Computed values

[r2SCAN+rVV10] Rb2 Sn1 Te5 (I4/mcm, no. 140): volume per atom = 36.5 Å3/atom
[DFT-HSE06] Ba3 Nb2 O18 P4 (P-1, no. 2): calculated smallest direct gap = 4.91 eV, calculated SOC-corrected band gap = 4.90 eV
[DFT-r2SCAN] Ag1 N48 W23 (C2, no. 5): largest local moment = 0.54 μB, saturation magnetic polarisation Js = 0.04 T
[DFT-r2SCAN] Ge2 Pt5 (C2/c, no. 15), (100) face: r²SCAN adsorption energy E_ads of molecularly adsorbed CH4 = -0.08 eV
[DFT-r2SCAN] α-NaSbS2, (111) face: surface energy σ = 0.26 J m-2
[DFT-r2SCAN] Ag2MgGeS4 (Pc): total magnetic moment per atom = 0.00 μB/atom
[DD-RSH-CAM with spin-orbit coupling] Cd(C4H4N2)(SCN)2 (C2/m, no. 12): calculated band gap = 4.93 eV
[the study of a defect (r2SCAN, against HSE06's band edges)] Ca6 Hf1 O8 (Fm-3m, no. 225), V_O: formation energy of V_O at midgap in the O-poor limit = 0.00 eV
[DFT-r2SCAN] Al3 Au1 Pa2 (P6_3/mmc, no. 194): bulk modulus B = 113 GPa
[r2SCAN+rVV10] CsFeAs (P4/nmm): heat of formation = -0.36 eV/atom
[DFT-r2SCAN] ZrPdAl2 (Cmcm), (021) surface: surface energy σ = 1.72 J m-2
[the study of a defect in DD-RSH-CAM (with r2SCAN's lattice and size correction)] zinc blende GaAs (F-43m, no. 216), Ga_As: acceptor charge transition level (CTL) of the defect above EV in DD-RSH-CAM = 0.69 eV, min(ET − EV, EC − ET) for the deepest defect level in DD-RSH-CAM = 0.69 eV